Computed values

Ir₄Bi₃AsS₄ [R3, rhombohedral] | DFT (PBEsol) (remark: doubtful) | mean electronic relative permittivity 21.14 | long-wavelength refractive index (mean over directions) 4.597
VRh [P4/mmm], (101) surface, 8.7 Å film | r2SCAN+rVV10 | work function 4.87 eV
hexagonal BaTiO3 [P63/mmc], Sc substituting for Ti (site 1 of 2), 1 in 6 | r2SCAN meta-GGA (remark: doubtful: the cell's symmetry or starting geometry may have kept it from a lower structure) | substitution energy 1.30 eV
modified spinel Mg₂SiO₄, point defect Ni_Si, sublattice concentration 1/4 | r2SCAN meta-GGA | lattice constant a 5.734 Å | lattice constant b 11.55 Å | lattice constant c 8.262 Å | mean distance from the doped site to its 4 nearest neighbours 1.814 Å | change in volume per atom 2.129 %
K₂S₃ [Cmc2₁, orthorhombic], (100) surface plane, thickness t = 14.3 Å | DFT-LDA (remark: doubtful: it includes the strain energy of another functional's geometry) | surface energy 0.33 J/m2
Pd₄Au₃, (001) surface slab, thickness ≈ 10 Å, indexed as {110} in the underlying cubic cell, Ni substituted for the outermost Pd | HSE06 hybrid DFT | density of states within about 0.2 eV of the Fermi level 0.263 states/eV per atom | spin polarisation near the Fermi level 3.65 % | largest spin moment on one atom 0.994 μB
Cs2KCrBr6 [Fm-3m], (110) surface, 15.7 Å film | HSE06 hybrid DFT | electron affinity 3.85 eV
In₄Al₃AsSb₆ [P1, triclinic], point defect As_In⁰ (site 3 of 4), 28-atom supercell, referenced to the pure elements | r2SCAN+D4 | formation energy 1.70 eV
ThRuSi₃ [I4mm, tetragonal] | PET-OMat-S (machine-learned potential) | formation energy -0.74 eV/atom
SrBi₂ZrO₆ [R3, rhombohedral], point defect V_Sr⁰, 40-atom supercell, referenced to the pure elements | rev-vdW-DF2 (remark: doubtful: it includes the strain energy of another functional's geometry) | formation energy 6.70 eV
VMo₂NbS₈ [Cm, monoclinic], point defect S_Mo⁰ (site 1 of 2), 24-atom host supercell | r2SCAN+D3(BJ) | mean outward shift of the defect site's first shell of neighbours 0.080 Å | largest shift of a host atom 0.153 Å
Mg₄Sc₃Ag [P4/mmm, tetragonal], (110) surface plane, thickness t = 4.9 Å | r2SCAN meta-GGA | density of states within about 0.2 eV of the Fermi level 1.261 states/eV per atom
Li₂CaAg₂P₂ [R-3m, rhombohedral], (10-11) surface plane, thickness t = 3.6 Å | r2SCAN meta-GGA | surface energy 1.09 J/m2
SnSi₇C₈ [C2, monoclinic], point defect Cᵢ⁰, 48-atom supercell, referenced to the pure elements | DFT-LDA (remark: doubtful: it includes the strain energy of another functional's geometry) | formation energy 5.70 eV
Ag3AsSe4 [Pmn21], (100) surface, 4.0 Å film | DFT-LDA | ionization energy 5.36 eV
Bi₂Se₂Te [Immm, orthorhombic], (010) surface plane, thickness t = 8.7 Å | HISS+SOC (remark: doubtful: it includes the strain energy of another functional's geometry) | surface energy 0.20 J/m2